{"formula": "Ta2Si", "sg": "I4/mcm", "case": "isolated 1.76 nm thick (101) slab, 27 atomic layers thick, Ta surface and Si subsurface layers on each side, 0.34 Å apart before relaxation", "xc": "RPBE on rescaled r2SCAN geometries", "remark": "this method missed its lab check on elements' work functions", "Φ [eV]": 3.86}
{"formula": "In_Si defect near the interface between amorphous SiO2 and the amorphous InGaZnO4 beneath it", "case": "0.2 Å into the amorphous SiO2 from interface 1, at a site bonded to 4 O, Fermi level at the VBM of amorphous InGaZnO4, against tetragonal In and Si", "xc": "DFT-r2SCAN", "remark": "one site in one model; not checked against measurements", "formation energy of the 0 charge state [eV]": 6.02, "formation energy of the -1 charge state [eV]": 6.37}
{"formula": "amorphous In-Ga-Zn oxide (In:Ga:Zn = 2:3:1)", "case": "In atom (neighbours O at 2.07, 2.09, 2.09, 2.16 and 2.59 Å; nearest metal Ga at 3.04 Å; 1.97 Å from the defect) at an O vacancy (charge +1; the missing O was bonded to 1 In and 2 Ga; nearest metals Ga at 1.8 Å, In at 2.0 Å, Ga at 2.2 Å, Zn at 3.0 Å and In at 3.2 Å)", "xc": "DFT-r2SCAN", "remark": "not checked against measurements; a learned potential made the glass; this method's Ga and In couplings were 30 to 70% too small in two measured radicals; the isotropic part lacks core polarization; this form is never the stable one in HSE06", "¹¹⁵In Fermi contact hyperfine coupling [MHz]": 773, "smallest-magnitude principal value of the ¹¹⁵In hyperfine tensor [MHz]": 726, "principal hyperfine parameter Aii of ¹¹⁵In (second largest in magnitude) [MHz]": 735, "A_max(¹¹⁵In) (hyperfine principal value of largest magnitude) [MHz]": 860}
{"formula": "monoclinic ZrO2", "sg": "P2_1/c", "case": "copper atom occupying a zirconium lattice site (CuZr), μ_tot(q = -2) = 1 μB, μ_tot(q = -3) = 0 μB", "xc": "r2SCAN + one-dimensional multiphonon theory with HSE06 coupling", "remark": "such values missed their lab check badly, and real capture can be far faster", "electron trapping cross-section at 300 K, direct multiphonon mechanism, trap charge -2 before capture [cm²]": 2e-19}
{"formula": "tungsten-doped α-Ga2O3, R-3c, with W substituting for 1.56% of the Ga atoms (6.5×10²⁰ /cm³)", "case": "periodic dopants in the neutral charge state, lattice vectors of the r2SCAN-relaxed undoped host, spin-orbit effects omitted", "xc": "TASK on r2SCAN geometries", "remark": "not checked against measurements", "electron–dopant scattering potential (rms matrix element × cell volume) for states 0.59 Å⁻¹ apart and 1.04 eV from the band edge [eV Å³]": 34}
{"formula": "GaSb-I", "case": "interstitial hydrogen atom adjacent to antisite gallium on the antimony sublattice (H_i–Ga_Sb), defect charge -1, Cs symmetry, near-C3v geometry", "xc": "DFT-r2SCAN", "smallest bond length r(H–Ga) at the defect centre (64-site cell, one-point Brillouin-zone sampling) [Å]": 1.623, "net integrated spin magnetization [Bohr magnetons]": 0}
{"formula": "CuBr(110)", "case": "reaction Cu* + Br* + Hacac(g) → Cu vacancy + Cu(acac)(g) + HBr(g) at a top Cu atom (originally bonded to 3 Br), 1.78 nm² surface cell", "xc": "RPBE//r2SCAN+rVV10", "remark": "r2SCAN+rVV10 missed its lab check on which materials etch; the whole slab distorted, so it may not be the real surface", "overall reaction energy, normalised to the number of atoms removed [eV]": 2.10}
{"formula": "AlAs", "sg": "F-43m", "case": "Al-site Zn at the 90° As-core Shockley partial, Burgers vector 1/6⟨112⟩, line along ⟨110⟩, glide plane (111), core structure: glide set, with the double-period reconstruction, one defect per 16.1 Å of line", "xc": "DFT-r2SCAN", "remark": "not checked against measurements", "(0/-1) transition level above the bulk valence band maximum for the defect in bulk material [eV]": 0.10}
{"formula": "ordered Ga0.75Al0.25P", "sg": "P-43m", "case": "cobalt atom occupying an aluminum lattice site (CoAl), ordered alloy", "xc": "r2SCAN with HSE06 band edges", "remark": "this method missed its lab check on levels", "zero-phonon line for electron capture in charge state 0 [eV]": 1.66, "reorganisation energy λ for electron capture by a centre of charge 0 [eV]": 0.26, "mean phonon energy Eph for capture of an electron by the 0 charge state [meV]": 34, "lower bound on the electron–phonon coupling strength (Huang–Rhys S) for electron capture at defect charge 0": 7.6, "classical barrier height Eb for radiationless electron capture at defect charge 0 [eV]": 1.92, "emission FWHM at 300 K for electron capture in charge state 0 [eV]": 0.29}
{"formula": "bare Ag(111)", "case": "ordered monolayer of the phosphonic acid C11H25O3P (R-PO(OH)2 → RPO3H* + ½ H2, R = undecyl), 3.47 molecules per nm², 1 per cell", "xc": "r2SCAN+rVV10 on rev-vdW-DF2 geometries", "remark": "this kind of calculation missed its lab check; such changes were mostly too negative", "work function difference (coated minus uncoated) [eV]": -0.48}
{"formula": "NbN", "sg": "P-6m2", "case": "vacancy-mediated zinc diffusion, replacing nitrogen, with a nitrogen-site vacancy as its partner", "xc": "RPBE on r2SCAN geometries", "remark": "not checked against measurements; activation energies built on it missed their lab check", "migration energy in the (001) plane [eV]": 2.69, "upper bound on the 3D migration barrier [eV]": 4.80, "energy of the highest solute–vacancy exchange transition state above the lowest-energy solute–vacancy pair [eV]": 0.81}
{"formula": "Mo", "sg": "Im-3m", "case": "cleavage along a (100) plane decorated with B interstitials, B coverage 2.52 atoms nm⁻² or 1 per 4 primitive 1×1 cells, no net cell charge, cleavage through a 1.58 Å interlayer gap", "xc": "DFT-r2SCAN", "remark": "r2SCAN probably overstates the clean faces' magnetism", "rigid decohesion energy at an opening of 0.25 Å [J/m^2]": 0.445, "rigid decohesion energy at an opening of 0.45 Å [J/m^2]": 1.157, "rigid decohesion energy at an opening of 0.59 Å [J/m^2]": 1.714, "rigid decohesion energy at an opening of 0.65 Å [J/m^2]": 1.956, "rigid decohesion energy at an opening of 0.9 Å [J/m^2]": 2.921, "rigid decohesion energy at an opening of 1.4 Å [J/m^2]": 4.481}
{"formula": "amorphous Ga2O3", "case": "Ga atom (neighbours O at 1.82, 1.88 and 1.92 Å; H at 1.54 Å; nearest metal Ga at 3.15 Å; 1.54 Å from the defect) at an O vacancy holding one H (charge -1; as H on metal; the missing O was bonded to 3 Ga; nearest metals Ga at 1.7 Å, Ga at 1.9 Å, Ga at 2.1 Å, Ga at 3.1 Å and Ga at 3.3 Å)", "xc": "DFT-r2SCAN", "remark": "such values missed their lab check; a learned potential made the glass; metals trap two of the electrons; includes a lasting rearrangement of the glass", "⁷¹Ga quadrupolar coupling constant C_Q [MHz]": -26.3, "EFG asymmetry parameter η": 0.60}
{"formula": "HfZrO4", "sg": "Pc", "case": "La on Zr's site next to N on O's site, an ordered alloy, in its lowest form at each charge", "xc": "DD-r2SCAN", "remark": "not checked against measurements", "charge-state +2 relaxation volume, Fermi level pinned to the valence band edge [Å^3]": 17.7, "relaxation volume in charge state +2 with the Fermi level at the conduction band minimum [Å^3]": 22.0, "formation energy shift per percent of tensile biaxial (001) strain, q = +2, at EF = EV [meV/%]": -396, "dE_f/dε (uniaxial stress ∥ [100], tensile ε > 0, q = +2, EF = E_VBM) [meV/%]": -78}
{"formula": "Mg_5 on bare Si(100)-p(2×2) featuring buckled surface dimers, no passivation", "case": "lowest-energy geometry found, no chemical reaction with the support", "xc": "rev-vdW-DF2", "remark": "the same calculation in r2SCAN+rVV10 missed its lab check; an atom lies within the surface; a cluster changed between flat and heaped in this method", "formation energy per metal atom (reference: bulk metal) [eV]": -0.34, "Eb/n relative to isolated gas-phase atoms (positive = bound) [eV]": 1.72, "fragmentation energy into adsorbed clusters of 3 and 2 atoms [eV]": 0.63}
{"formula": "monoclinic HfO2", "sg": "P2_1/c", "case": "silicon atom occupying a hafnium lattice site adjacent to a carbon atom occupying an oxygen lattice site (SiHf–CO), oxygen site having 3 hafnium neighbours, mean distance 2.08 Å, excess of spin-up over spin-down worth 1 μB at charge +3 and 0 μB at charge +2", "xc": "HISS", "remark": "it has rearranged away from the named sites; the host also self-traps holes; such barriers missed their lab check, and real ones can be far lower", "classical thermal barrier for hole capture from the 1D configuration-coordinate model, starting charge state +2 [eV]": 0.51, "nonradiative hole capture barrier in the Marcus approximation, charge state +2 before capture [eV]": 0.49}
{"formula": "ordered In0.25Al0.75As", "sg": "P-43m", "case": "lead atom occupying an indium lattice site (PbIn), ordered alloy", "xc": "DFT-HSE06", "remark": "this method missed its lab check", "most positive thermodynamically stable charge state [e]": 1, "lowest stable defect charge state [e]": -1}
{"formula": "amorphous Ga-Zn-O with Ga:Zn = 2:1", "case": "O atom (bonded to 2 Ga and 1 Zn; to 2 Ga and 2 Zn without the defect; 2.99 Å from the defect) at an O vacancy (charge 0; the missing O was bonded to 2 Ga and 1 Zn; nearest metals Ga at 1.4 Å, Ga at 1.6 Å, Zn at 2.4 Å, Ga at 3.1 Å and Ga at 3.3 Å)", "xc": "LAK on r2SCAN geometries", "remark": "such values missed their lab check; a learned potential made the glass", "¹⁷O quadrupolar coupling constant C_Q [MHz]": 4.70}
{"formula": "amorphous Al2O3 on amorphous InGaZn4O7", "case": "O atom (bonded to 2 Al at 1.85 to 1.98 Å and 2 Zn at 2.03 to 2.05 Å; 2.2 Å from the defect's centre; 0.3 Å into the amorphous Al2O3 from the interface) at an O vacancy (charge +2; 0.1 Å into the amorphous Al2O3 from the interface) in a stack", "xc": "PBEsol ΔSCF on HSE06 geometries", "remark": "atoms' shifts narrowly missed their lab check; one small model of the interface; includes a wider rearrangement of the stack", "ΔBE (O 1s, same atom, with defect minus without) [eV]": 0.88, "initial-state contribution to the O 1s core-level shift relative to the same atom without the defect [eV]": 0.94, "O 1s ΔBE, final-state part (with defect minus without, same atom) [eV]": -0.06}
{"formula": "gas-phase dissociative ionization e⁻ + Sc(NH2)(OEt)2 → Sc(NH2)(OEt)⁺ + OEt + 2 e⁻", "xc": "B2GP-PLYP-D3(BJ)//ωB97X-D3(BJ)", "remark": "not checked against measurements; a structure keeps a stray imaginary mode", "thermochemical onset at 0 K [eV]": 10.75}
{"formula": "AlH2(dmap) adsorbed on Al/Cu-terminated θ-CuAl2(101)", "case": "dmap: 1-dimethylamino-2-propoxide", "xc": "detailed balance with unit sticking on optB88-vdW//rev-vdW-DF2", "remark": "the same calculation in rev-vdW-DF2 missed its lab check on binding energies; a bond is so stretched that an adsorbate may be little more than its pieces", "log10 k_des(200 °C) in s⁻¹": 0.2, "log10 k_des(300 °C) in s⁻¹": 3.3, "log10 k_des(400 °C) in s⁻¹": 5.4}
{"formula": "bare θ-TaN(0001), ending in Ta", "case": "surface Ta atom (bonded to 3 N and H, and to C of the adsorbate; level with the adsorbate-free surface's top heavy atom; one of 2 alike) beside reacted SiMe3Cl (split into C2H6Si (on Ta), CH3 (on Ta) and Cl (on Ta)), coverage = 1.12/nm2", "xc": "r2SCAN+rVV10", "remark": "the surface is metastable, as it has a lower form; other products may be lower", "min. Ta-N bond distance [Å]": 2.20, "largest bonded Ta–N distance [Å]": 2.25, "Ta–H bond length [Å]": 2.25, "Ta–C bond length to the adsorbate [Å]": 2.29}
{"formula": "NH3 adsorbed on the Ir(111) surface precovered with 2.9 × 10^14 PF3/cm²", "case": "surface cell area 1.03 nm²", "xc": "rev-vdW-DF2", "remark": "this method missed its lab check on clean surfaces", "ΔE_ads (negative for stable adsorption) [eV]": -1.33, "adsorption energy difference from the bare surface (positive if weaker) [eV]": -0.03}
{"formula": "orthorhombic Sb2Se3", "sg": "Pnma", "case": "interstitial N, in the growth that favours it most, with chemical potentials relative to the elements of -1.03 eV for N", "xc": "r2SCAN+rVV10 with HSE06 band edges", "remark": "a lower state may be missing; not checked against measurements", "defect formation energy ΔHD,q (q = +3, EF = EV) [eV]": 2.20, "defect formation energy ΔHD,q (q = +2, EF = EV) [eV]": 2.67, "defect formation energy ΔHD,q (q = +1, EF = EV) [eV]": 3.08, "defect formation energy ΔHD,q (q = 0, EF = EV) [eV]": 3.50, "defect formation energy ΔHD,q (q = -1, EF = EV) [eV]": 3.67, "defect formation energy ΔHD,q (q = -2, EF = EV) [eV]": 5.29}